Relaxed structures from a DFT study of the reaction Ni(CH2CHCH2)(Cp)* → Ni(CH2CCH2)(Cp)* + H* on Ni-terminated δ-Ni2Si(100) (axes b < a < c) precovered with 2.9 N(CH3)2 per nm²

They can include metastable forms and reference structures, such as a clean host or a free molecule. Learned potentials proposed many of the starting structures, and made any amorphous part.

A slab (C6H18N3Ni48Si24), relaxed in rev-vdW-DF2 with the first 32 atoms held:
99
Lattice="10.2355 0 0 -0.551 10.2207 0 0 0 25" pbc="T T F"
Ni 0.311 1.679 6
Ni 7.85 4.234 6
Ni 5.154 6.789 6
Ni 2.457 9.344 6
Ni 4.737 0.949 6.646
Ni 2.041 3.504 6.646
Ni 9.58 6.059 6.646
Ni 6.883 8.614 6.646
Si 9.008 0.055 6.872
Si 6.311 2.61 6.872
Si 3.615 5.165 6.872
Si 0.918 7.72 6.872
Si 2.542 1.332 7.232
Si -0.155 3.887 7.232
Si 7.384 6.443 7.232
Si 4.687 8.998 7.232
Ni 8.507 2.226 7.459
Ni 5.81 4.782 7.459
Ni 3.114 7.337 7.459
Ni 0.417 9.892 7.459
Ni 6.777 0.401 8.104
Ni 4.081 2.956 8.104
Ni 1.384 5.511 8.104
Ni 8.923 8.067 8.104
Ni 0.762 2.154 8.508
Ni 8.3 4.709 8.508
Ni 5.604 7.264 8.508
Ni 2.907 9.819 8.508
Ni 9.268 0.329 9.154
Ni 6.571 2.884 9.154
Ni 3.874 5.439 9.154
Ni 1.178 7.994 9.154
Si 2.299 3.777 9.306
Si 9.825 6.333 9.316
Si 5 1.208 9.351
Si 7.132 8.88 9.378
Si 8.729 2.478 9.79
Si 6.039 5.039 9.772
Si 3.356 7.576 9.785
Si 0.652 10.13 9.772
Ni 2.78 1.583 9.896
Ni 0.088 4.141 9.887
Ni 7.611 6.694 9.981
Ni 4.919 9.238 9.965
Ni 4.499 3.384 10.516
Ni 1.825 5.981 10.542
Ni 9.317 8.509 10.533
Ni 7.187 0.817 10.576
Ni 0.341 1.699 11.027
Ni 2.518 9.395 10.993
Ni 7.872 4.294 11.078
Ni 5.212 6.874 11.064
Ni 2.019 3.467 11.528
Ni 9.525 6.028 11.534
Ni 4.726 0.881 11.605
Ni 6.848 8.618 11.659
Si 6.236 2.568 12.11
Si 0.858 7.623 12.129
Si 2.528 1.315 12.21
Ni 8.489 2.21 12.195
Si -0.159 3.845 12.188
Ni 5.76 4.771 12.188
Si 3.526 5.087 12.186
Ni 3.052 7.301 12.247
Ni 0.415 9.846 12.183
Si 8.431 10.212 12.163
Si 7.316 6.457 12.434
Si 4.72 9.012 12.412
Ni 4.037 2.925 12.86
Ni 1.324 5.434 12.861
Ni 8.99 8.023 12.916
Ni 6.836 0.503 13.07
N 3.837 8.251 13.865
H 2.458 9.861 14.065
H 8.976 4.95 14.221
N 7.982 6.832 14.172
H 5.17 6.64 14.261
H 6.821 8.541 14.701
C 2.949 9.097 14.678
N 6.88 0.975 14.838
C 4.408 7.242 14.77
H 4.9 1.706 14.886
C 8.628 5.729 14.907
H 8.906 0.464 15.145
H 3.602 6.563 15.101
H 2.164 8.469 15.135
C 7.439 7.767 15.171
C 5.833 1.747 15.473
H 9.494 6.105 15.479
H 3.531 9.589 15.477
C 8.103 1.046 15.615
H 6.125 2.814 15.59
H 7.903 5.281 15.612
H 8.456 2.094 15.719
H 4.836 7.734 15.658
H 8.276 8.26 15.696
H 6.851 7.22 15.928
H 5.621 1.357 16.491
H 7.931 0.661 16.642
